DFT results

## orthorhombic Mn3NiP2 in Pmc21
DFT (r2SCAN) results
ρλ along the worst axis: 199 ×10⁻¹⁶ Ω m²
spin polarization of the current: 69 %